| Compound | Symmetry | Theory | Result |
|---|---|---|---|
| thallium molybdenum selenide TlMo3Se3 | P63/m, No. 176 | r2SCAN | interband ε2 (0.5 eV) 0.01; interband ε2 (0.75 eV) 0.06; interband ε2 (1 eV) 0.79; interband ε2 (1.25 eV) 0.74; interband ε2 (1.5 eV) 3.1; interband ε2 (2 eV) 4.4 |
| scandium hafnium niobium oxide Sc2HfNbO | P4/mmm, No. 123 | r2SCAN | mean Bader charge (Sc) 1.32 e; mean Bader charge (Hf) 0.58 e; mean Bader charge (Nb) -1.67 e; mean Bader charge (O) -1.54 e |
| RbNaMgP2O7 | Pna21, No. 33 | r2SCAN | electrons per atom (filled shells, Rb 4p) 6.0; band centre from the valence band top (filled shells, Rb 4p) -8.63 eV; electrons per atom (filled shells, P 3p) 1.1; band centre from the valence band top (filled shells, P 3p) -5.09 eV; electrons per atom (filled shells, O 2p) 5.1; band centre from the valence band top (filled shells, O 2p) -2.77 eV |
| Rb2MnSnS4 | I-4 | r²SCAN+rVV10 | electron effective mass 2.00 electron masses |